transition-state theory on r²SCAN+rVV10 predicts that H2 adsorbed on a full inhibitor layer of trichloro(propyl)silane (bound by Si(nPr)Cl3 → SiC3H7Cl2* + Cl*; 1.7 per nm²) on bare TiN(100) slab (supercell area of 1.78 nm²) (remark: this method missed its lab check on layers' densities and losses) has an Arrhenius parameter E_a of molecular desorption at 250 °C of 0.21 eV, a log10 of the prefactor of molecular desorption in s⁻¹ at 250 °C of 14.6, a log10 k_des (k_des in s⁻¹) for desorption of the intact molecule at 150 °C of 12.1, a log10 k_des (k_des in s⁻¹) for desorption of the intact molecule at 250 °C of 12.6, a log10 k_des (k_des in s⁻¹) for desorption of the intact molecule at 350 °C of 12.9 and a log10 k_des (k_des in s⁻¹) for desorption of the intact molecule at 450 °C of 13.1.